| Crystal | Case | Theory | Bader charge of Pt (ground state) [e] | Bader charge of Pt (with the core hole, counting its charge) [e] |
|---|---|---|---|---|
| clean Pt(111) | surface Pt atom (bonded to 9 Pt, and to O of the adsorbate; level with the adsorbate-free surface's top heavy atom) beside intact adsorbed EtOH, areal coverage of 0.94 per square nanometer | r2SCAN on r2SCAN+rVV10 geometries | 0.10 | 0.13 |